First-principles data

ZrMn₂As₂ (I4/mmm) | TPSS (remark: doubtful: it includes the strain energy of another functional's geometry) | energy of formation -0.4 eV per atom
CsKHgTe (F4̄3m) | MS-B86bl | energy of formation -0.8 eV per atom